Simulation summary

Hg₃CdSe₂Te₂ (R3m) / HSE06 / volume 32 Å³/atom
Sn₃S₅Se (P31m) / HLE17 / hole mass (harmonic mean over directions) 1.588 m_e
MgZnZr₆O₂ (Fm3̄m) / BEEF-vdW / transverse speed of sound in a polycrystal 1.520 km/s / elastic Debye temperature 196.4 K
Al8PAs6Sb (R3m) / r²SCAN / volume 23 Å³/atom
CrTiSi₃C₅ (P3m1), (0001)-plane biaxial strain: -0.5% / CHGNet 0.3.0 (machine-learned potential) (remark: without LO-TO splitting) / highest zone-center phonon frequency 800 cm-1
Mg₂GeSi (Amm2) / HISS / density of states within about 0.2 eV of the Fermi level 0.280 states/eV per atom
BaIrF6 (R-3m), -0.75% biaxial strain in the (11-20) plane / v2-sregTM / net magnetic moment 0.1 μB/atom
GeHfO4 (Cmmm) / HSE06 / calculated smallest direct gap 3.349 eV
Cd₃HgTl₄Cl₄ (I4̄2m), (001)-plane biaxial strain: +1.2% / r²SCAN / energy relative to the unstrained cell 1.163 meV/atom / mean in-plane stress, positive in tension 0.517 GPa
MnRuNiAl (F4̄3m), uniaxial strain ε = +2.25% along [001] / SevenNet-0 (machine-learned potential) / lowest optical phonon at the zone centre (negative if imaginary) 126.2 cm⁻¹
PtAg₃ (Pm3̄m), uniaxial strain ε = +1% along [001] / vdW-DF2 / lowest optical phonon at the zone centre (negative if imaginary) 84.22 cm⁻¹
MoSi2-type AlAu₂ (I4/mmm) / r²SCAN / density of states within about 0.2 eV of the Fermi level 0.222 states/eV per atom / mean Fermi velocity 12.31 10⁵ m/s